Simulation summary

With r2SCAN+rVV10, we obtain for EtSH adsorbed on bare tetragonal SrTiO3(001), SrO-ended (coverage 0.83 per nm², intact) (remark: the real surface's reconstruction is left out; at best metastable, as a reacted form is lower in r2SCAN+rVV10) a d_min(S_ads-Sr_surf) of 3.18 angstrom.